First-principles data

r2SCAN gives yttrium niobium nitride (YNbN<sub>2</sub>) (R-3m) a shear modulus G of 150 GPa and a modulus of elasticity of 374 GPa.

r2SCAN predicts that CdSb-type zinc monoarsenide has a shear modulus G of 44 GPa and a modulus of elasticity of 111 GPa.